DFT-r2SCAN predicts that Al₂As₆Ga₃In (Pmm2, No. 25) (on the lattice of InGa3Al2P6) has a mean nearest-neighbour distance of 2.378 angstrom and a mean distance between the arsenic site and the 4 closest atoms of 2.397 angstrom.

DFT-r2SCAN gives MgSSeZn (Pmm2, No. 25) (+2% biaxial strain in the (001) plane, other dimensions held) a mean nearest-neighbour distance of 2.445 angstrom, a distance from zinc to the closest atom in its first coordination shell of 2.409 angstrom and a longest center-to-vertex distance in the Zn coordination polyhedron of 2.484 angstrom.